* low-density amorphous InGaZnO₄ (5.24 g/cm³), Ga atom (neighbours O at 1.82, 1.85 and 1.93 Å; H at 1.55 Å; nearest metal In at 3.00 Å; 1.55 Å from the defect) at an O vacancy holding two H (charge 0; as two H on metals; the missing O was bonded to 2 Ga and 1 Zn; nearest metals Ga at 1.9 Å, Zn at 2.1 Å, Ga at 2.2 Å, In at 3.4 Å and Ga at 3.7 Å): HSE06 on r2SCAN geometries (remark: such values missed their lab check; a learned potential made the glass) ⁷¹Ga quadrupole coupling C_Q (eQV_zz/h) 27.2 MHz, electric-field-gradient (EFG) asymmetry η 0.75